Calculated properties

When the recoil ejection of MgF4 from the surface of MgO(100) with 2 F substituted for each O at 11.4 per nm², from the bare surface (kick along the outward normal to the group MgF4 as a whole with ligands that it shared with its neighbours, which has 1 Mg-F and 7 F-Mg bonds to the surface and whose Mg lies 0.45 Å below the highest atom, 1.41 nm² cell at 0 K) is calculated with r2SCAN (remark: not checked against measurements), the E_removal (neutral MgF4 to infinite separation, unrelaxed) is 18.55 eV.

We ran r2SCAN on Ta interstitial migration in WN (Pm-3m, no. 221) and found that its Bader charge on Ta at the saddle point is 1.86 e, its transition-state tantalum magnetic moment is 0 μB, its saddle-point relaxation volume is 20.6 Å³ and its shortest Ta–N separation in the transition-state geometry is 2.05 Å.

When a surface Ta atom (bonded to 5 N, and to F of the adsorbate; 0.5 Å below the adsorbate-free surface's top heavy atom) beside reacted CH3F (split into CH3 (on Ta) and F (on Ta)) on bare cubic TaN(100), distorted (coverage 0.65 per nm²) is calculated with r2SCAN ΔSCF on r2SCAN+rVV10 geometries (remark: its lab check passed, but had no case like this; the thin slab distorts; the surface is metastable, as it has a lower form; the slab is probably too thin, so it may be 0.4 eV off; other products may be lower), the Ta 4f7/2 CLS relative to the substrate component is 0.42 eV, the initial-state term of ΔE_B(Ta 4f7/2) relative to the substrate line is 0.28 eV and the Ta 4f7/2 final-state shift vs. the substrate line is 0.14 eV.

When the In-Ti pair (In_{Hf}–Ti_{Hf}) in monoclinic HfO2 (P2_1/c, no. 14) (charge -1, atom: O with 1 Ti at 1.83 Å, 1 Hf at 2.16 Å and 1 In at 2.17 Å, 1.8 Å from the defect) is calculated with PBEsol ΔSCF on r2SCAN geometries (remark: such values missed their lab check), the ΔE_B(O 1s) relative to the same site in the perfect lattice is -0.19 eV and the O 1s core-level binding energy shift relative to the average over O sites in the perfect crystal is -0.43 eV.

We ran rev-vdW-DF2 on r2SCAN+rVV10 geometries on single gallium adatom on suspended monolayer PtS2 (1T polytype) without defects (remark: the same calculation in r2SCAN+rVV10 missed its lab check; at its deepest site the atom has taken the place of one Pt, which it pushed off) and found that its binding energy at the most stable site, relative to the free atom (positive = bound) is 2.55 eV.

We ran r2SCAN on r2SCAN+rVV10 geometries on the reaction Ca-O + NH3 → Ca-NH2 + H-O of one molecule with one Ca-O bond in amorphous CaMgSi2O6 network (mean over 3 typical bonds) (remark: barely checked against measurements; a learned potential made the glass; probably about 0.2 eV too low, to judge by coupled cluster on molecules; the search is unsure in glasses with a metal; many such bonds gave no path; at some sites the attacked bond doesn't fully break; at some sites it includes a lasting rearrangement of the glass; at some sites a higher saddle may lie on the way) and found that its TS energy (relative to the isolated molecule and bare glass) is 2.11 eV.

When a Zn atom (bonded to 4 O at 1.93 to 2.08 Å) in amorphous gallium zinc oxide with an atomic Ga:Zn ratio of 1:2 (defect-free, quenched sample 5) is calculated with r2SCAN with semicore states (remark: such values missed their lab check; a learned potential made the glass), the ⁶⁷Zn NQCC (C_Q) is 26.2 MHz.

When Si3N4 (P31c, no. 159) (α-Si3N4-type structure, in tension along [2-1-10], other stresses relaxed) is calculated with HSE06 on r2SCAN geometries (remark: the same calculation in r2SCAN missed its lab check), the ideal strength in tension, estimated at the strain where the r2SCAN stress peaks is 53.6 GPa.

When the reaction Zr(cyclo[CCHCHCHCH])* → Zr* + cyclo[CCHCHCHCH]* on Al-terminated D023-ZrAl3(110) is calculated with r2SCAN+rVV10//rev-vdW-DF2 (remark: this method puts whole depositions too far uphill), the energy change of the surface reaction, each species adsorbed on its own is 1.77 eV.

We ran r2SCAN-D4/SMD//B3LYP-D4 with no outer waters on the aqueous conversion of [Ce(C4H5NO4)(H2O)6]⁺ (tricapped trigonal prismatic, doublet, ligand bound by 1 amine N and 2 carboxyl O) to [Ce(C4H6NO4)(OH)(H2O)6]⁺ (square antiprismatic, doublet, ligand bound by 1 carboxyl O, protonated at amine N) (balanced by liquid water; ligand, in any protonation state: L-aspartate) (remark: not checked against measurements; Ce's f orbital was held fixed, which can move it by several kJ/mol) and found that its change in standard Gibbs free energy at 25 °C is 14.2 kJ mol⁻¹.

When vacancy-compensated, anion-doped Pca2₁ ZrO2 with N on 3.12% of anion sites and 1.56% of O sites empty ((001) film at 0% biaxial strain, Zr32O61N2 cell, uniform polarization reversal through the tetragonal structure) is calculated with PBEsol (remark: not checked against measurements), the transition-state energy for polarization switching, relative to the initial polar state is 34.5 meV per formula unit, the energy difference between the reversed and initial states at fixed dopant positions is 11.2 meV per formula unit and the switched charge density along c divided by two (P_s) is 49.9 μC cm⁻².

We ran RPBE on r2SCAN geometries on dissolved Os in RuAl (Pm-3m) (rich limits set by the pure elements or spontaneous vacancies, ignoring other compounds) (remark: the same calculation in r2SCAN missed its lab check) and found that its equilibrium activation energy Q for diffusion via Ru vacancies in the Ru-rich limit, measured from its lowest-energy site is 4.01 eV and its equilibrium activation energy for diffusion by the Ru vacancy mechanism, relative to its most stable site (Al-rich limit) is 2.74 eV.